DFT results

Within DFT-HSE06, a Li-for-Zn substitution in ZnGaInO₄ (P2/m, No. 10) (Ga and Zn ordered in rows, charge +1, spin 1, about C1 symmetry, nucleus: Zn with 4 O at 1.94 to 1.98 Å, 2.54 Å from the atom with the most spin) (remark: the isotropic part lacks core polarization) is found to have a ⁶⁷Zn principal hyperfine coupling constant (smallest in magnitude) of -7.05 MHz, a ⁶⁷Zn principal hyperfine coupling constant (intermediate in magnitude) of -9.60 MHz and a ⁶⁷Zn HFC tensor eigenvalue of greatest magnitude of -10.1 MHz.
Within DFT-HSE06, the vacancy–N complex (V_Zn–N_O) in wurtzite ZnO (P6₃mc, No. 186) (charge -2, spin 1/2, about Cs symmetry, nucleus: Zn with 1 N at 1.91 Å and 3 O at 1.96 to 2.03 Å, 1.91 Å from the atom with the most spin) (remark: the isotropic part lacks core polarization) is found to have a ⁶⁷Zn principal hyperfine coupling constant (smallest in magnitude) of -25.6 MHz, a ⁶⁷Zn principal hyperfine coupling constant (intermediate in magnitude) of -32.1 MHz and a ⁶⁷Zn HFC tensor eigenvalue of greatest magnitude of -35.6 MHz.